Simulation summary

Task: estimate the DD-PBE0 on HSE06 geometries result for a titanium atom occupying a germanium lattice site (Ti_Ge) in α-quartz germanium dioxide (charge +1, spin 1/2, about C1 symmetry, nucleus: Ge with 4 O at 1.73 to 1.76 Å, 4.36 Å from the atom with the most spin) (remark: a lower, rearranged state exists).
Answer: quadrupole coupling eQVzz/h of ⁷³Ge -17.8 MHz and net spin on the atom (in its Voronoi cell) 0.000 electrons